Simulation summary

compound & space group & method & frequency of the strongest IR mode [cm^-1] & intensity of the strongest infrared line [km/mol] & sum of IR intensities [km/mol] & wavenumber of the highest-lying longitudinal polar phonon [cm^-1] \\
\hline
Zn(NO3)2·2H2O & P21/c & r²SCAN+rVV10 and r²SCAN & 3506 & 2031 & 9755 & 3639 \\
Ni$_{3}$Mo$_{2}$O$_{8}$(SeO$_{3}$) & P$\bar{1}$ & r²SCAN+U and HSE06 & 559 & 3153 & 12214 & 1011 \\
CuInF6 & R-3 & r²SCAN and HSE06 & 522 & 951 & 2186 & 621 \\
CsVI$_{3}$ & P6$_{3}$/mmc & r²SCAN+U+rVV10 and HSE06 & 181 & 100 & 252 & 213 \\